{"formula": "Si(100)-(2×1), with one Cl on each dimer atom versus amorphous SiO2 with 4.1 OH per nm²", "case": "initial uptake of GeH4 with no inhibitor, precursor at 10 Pa", "xc": "transition-state theory on r2SCAN+rVV10 (no better than guessing on published processes)", "remark": "this method missed its lab check on sticking probabilities; first steps on ideal surfaces, not a film's selectivity; one patch of a glass that a learned potential made; the limits are for a further step that takes 1 s or no time; the reference surface relaxed to a lower form; the slab has a lower form; this approach missed its lab check on selectivity; uptake on Cl-terminated Si is rough", "lower-limit uptake-rate ratio of chlorine-passivated silicon to SiO2 at 400 °C (log10 scale)": -5.6, "lower-limit uptake-rate ratio of chlorine-passivated silicon to SiO2 at 500 °C (log10 scale)": -6.5, "lower-limit uptake-rate ratio of chlorine-passivated silicon to SiO2 at 600 °C (log10 scale)": -7.2, "upper bound on log₁₀[r_uptake(Cl-terminated Si)/r_uptake(SiO2)] at T = 400 °C": -0.5, "upper bound on log₁₀[r_uptake(Cl-terminated Si)/r_uptake(SiO2)] at T = 500 °C": -0.4, "upper bound on log₁₀[r_uptake(Cl-terminated Si)/r_uptake(SiO2)] at T = 600 °C": -0.3}